Simulation summary

[DFT-PBEsol] PtPd3Ni4Si8 (Pm), neutral Si vacancy (site 5 of 6), 32-atom cell: density of states within about 0.4 eV of the Fermi level = 0.264 states/eV per atom